{"formula": "CoAuCu2Sn4", "sg": "P3m1", "xc": "revTPSS", "average volume per atom [Å^3/atom]": 18.5}
{"formula": "tetragonal CsPbIF₂", "sg": "P4/mmm, tetragonal", "xc": "DFT (PBEsol)", "average volume per atom [Å^3/atom]": 31.8}